First-principles data

Task: estimate the PBE+U result for RbPdNiF5 [Imma, orthorhombic].
Answer: formation energy -2.26 eV/atom

Task: estimate the r2SCAN+rVV10 result for NbReB4 [P-6m2, hexagonal] (remark: doubtful: it includes the strain energy of another functional's geometry).
Answer: formation energy -0.38 eV/atom

Q: What does PET-OMat-S+D3(BJ) (machine-learned potential) give for ordered InP0.6As0.4 [R3m, rhombohedral]?
A: The formation energy is -0.17 eV/atom.

Task: estimate the PW91 result for K4SnS4 [P-43m, cubic].
Answer: formation energy -0.99 eV/atom

Q: What does PBE+D3(BJ) give for TaW2MoSe8 [P-6m2]?
A: The formation energy is -0.65 eV/atom.

Q: What does DFT-PBE give for Si3P4 [P63/m]?
A: The formation energy is 0.07 eV/atom.

Q: What does DFT-PBE give for YInN2 [Cm] (remark: doubtful: it includes the strain energy of another functional's geometry)?
A: The formation energy is -0.70 eV/atom.

Q: What does AM05 give for LaAuAl3 [I4mm, tetragonal]?
A: The formation energy is -0.62 eV/atom.

Q: What does DFT-PBEsol give for Ta2Nb5C7 [C2/m] (C2/m order with 33% unlike pairs)?
A: The formation energy is -0.65 eV/atom.

Task: estimate the DFT-PBEsol result for ordered GaP0.25As0.75 [P-43m, cubic].
Answer: formation energy -0.33 eV/atom

Q: What does DFT-PBE give for ordered TiSi0.5Ge0.5 [Pmmm, orthorhombic]?
A: The formation energy is -0.48 eV/atom.

Task: estimate the DFT-PBE result for Li2Pd3SO8 [R-3m, rhombohedral].
Answer: formation energy -0.79 eV/atom

Q: What does DFT (LDA) give for PbSnPAs [R3m]?
A: The formation energy is 0.08 eV/atom.

Task: estimate the DFT-PBE result for TiCo6Si6 [P6/mmm, hexagonal] (remark: doubtful: it includes the strain energy of another functional's geometry).
Answer: formation energy -0.53 eV/atom

Q: What does PET-OMAD-S (machine-learned potential) give for TiPdGe [P4/nmm, tetragonal]?
A: The formation energy is -0.51 eV/atom.

Q: What does PBE+D3(BJ) give for ordered In0.25Ga0.75Se [P3m1, trigonal]?
A: The formation energy is -0.53 eV/atom.

Q: What does DFT-PBE give for Au3Fe [C2/m, monoclinic] (remark: doubtful: it includes the strain energy of another functional's geometry)?
A: The formation energy is 0.16 eV/atom.

Task: estimate the DFT-PBE result for ScTi3C4 [Cmmm, orthorhombic] (remark: doubtful: it includes the strain energy of another functional's geometry).
Answer: formation energy -0.74 eV/atom

As measured, CoSi2 (Fm-3m) has a formation enthalpy of -24.6 kcal/mol, or -0.356 eV/atom (298 K).
Q: What does DFT-PBEsol give for cobalt disilicide (CoSi2) [P-3m1, trigonal]?
A: The formation energy is -0.29 eV/atom.

Task: estimate the DFT-PBEsol result for KZn4As3 [P4/mmm, tetragonal].
Answer: formation energy -0.25 eV/atom

Task: estimate the DFT-PBE result for Pt3IrSi4 [Pm, monoclinic].
Answer: formation energy -0.71 eV/atom

Q: What does LAK give for Ta2CP [P63/mmc, hexagonal]?
A: The formation energy is -0.77 eV/atom.

Task: estimate the DFT-PBE result for ZnPb3 [P63/mmc, hexagonal].
Answer: formation energy 0.12 eV/atom

Q: What does DFT-PBE give for Zn2HfSnO6 [R3, rhombohedral]?
A: The formation energy is -2.03 eV/atom.